First-principles data

bare (111) surface of cubic bixbyite In$_{2}$O$_{3}$, surface In atom (bonded to 5 O, and to Cl of the adsorbate; 0.8 Å below the adsorbate-free surface's top heavy atom; one of 2 alike) beside reacted SiCl4 (split into Cl3Si (on O) and Cl (on In)), adsorption density 0.56 nm⁻² by r2SCAN ΔSCF on r2SCAN+rVV10 geometries (remark: its lab check passed, but had no case like this; other products may be lower) => core-level In 3d5/2 binding-energy shift (relative to the substrate's own line) -0.03 eV, initial-state part of the In 3d5/2 shift (relative to the substrate's own line) -0.14 eV, final-state (screening) part of the In 3d5/2 shift (relative to the substrate's own line) 0.11 eV
bare non-crystalline InGaZnO$_{4}$, In atom (bonded to O of the surface) of adsorbed InCp (with a ligand detached from its metal), adsorption density 0.86 nm⁻² by HSE06 ΔSCF on r2SCAN+rVV10 geometries (remark: not checked against measurements; one small patch, and a learned potential made the glass; partly dissociated, with a bond stretched by over 18%) => core-level In 3d5/2 binding-energy shift (relative to In bonded to 5 C in gaseous InCp) 0.44 eV